Calculated properties

We ran MACE-MPA-0 (machine-learned potential) on Sc2HfS4 [Cmmm] and found that its Hill-averaged shear modulus GH is 49.51 GPa, its Young's modulus (Voigt–Reuss–Hill average) is 121.4 GPa, its Hill-averaged Poisson ratio is 0.226, its polycrystalline longitudinal elastic wave velocity vl is 5.407 km/s, its vt (polycrystal) is 3.216 km/s and its Debye temperature from elastic wave velocities is 392.8 K.
When Sr6N2BiSb [Fm-3m, cubic] is calculated with LDA, the Hill-averaged shear modulus GH is 43.54 GPa, the Young's modulus (Voigt–Reuss–Hill average) is 103.0 GPa, the highest Γ-point phonon frequency of the simulation cell is 401.3 cm^-1, the Hill-averaged Poisson ratio is 0.183, the polycrystalline longitudinal elastic wave velocity vl is 4.486 km/s and the vt (polycrystal) is 2.795 km/s.